DFT results

formula & symmetry & theory & heat of formation [eV/atom] & experiment \\
\hline
Rb3GdF6 & P2_1/c, No. 14 & r2SCAN+rVV10 & -3.54 & - \\
spinel Ho2CdS4 & - & r2SCAN+rVV10 & -1.96 & - \\
CaZrNi4 & F-43m, No. 216 & r²SCAN & -0.22 & - \\
Rh9Ga5 & C2/m & GGA-PBE & -0.48 & - \\
antiperovskite Co3CuN & - & GGA-PBE & 0.05 & - \\
MnTaO2N & Cc, No. 9 & r²SCAN & -2.05 & - \\
TlBa2NbO6 & Fm-3m & r2SCANh & -2.61 & - \\
LiMgPd2 & Fm-3m & GGA-PBE & -0.61 & - \\
K5Ni2O6 & Cm, No. 8 & r²SCAN & -1.25 & - \\
paramontroseite VO2 & - & r²SCAN & -2.57 & V2O4 (α, P21/c): formation enthalpy = -341.1 kcal/mol (298 K) \\
Rb2CaMgI6 & Fm-3m, No. 225 & r2SCAN+rVV10 & -1.56 & - \\
LaMgCu2 & R-3m & r²SCAN & -0.15 & - \\
TiVSi & Pnma, No. 62 & GGA-PBE & -0.68 & - \\
LuCo4B & P6/mmm & r²SCAN & -0.23 & - \\
HoAg2Si2 & I4/mmm, No. 139 & r²SCAN & -0.40 & - \\
Th2Au2In & P4/mbm, No. 127 & r²SCAN & -0.72 & - \\